First-principles data

| Formula | Space group | Method | Remark | Surface energy σ [J m⁻²] |
|---|---|---|---|---|
| ScH2Br(100) surface | P2_1/c | r²SCAN | - | 0.02 |
| TlSc2LaN(110) surface | P4/mmm | r²SCAN | - | 0.98 |
| Sc4CaO6(025) surface | Cmcm | r²SCAN | - | 1.17 |
| MoZnN2(0001) surface | P6_3/mmc | r²SCAN | may be polar | 2.26 |